Computed values

Ca2InTaO6 [P21/c] / r2SCAN / mean on site force constant (Ca): 123 N/m / mean on site force constant (In): 280 N/m / mean on site force constant (Ta): 495 N/m / mean on site force constant (O): 194 N/m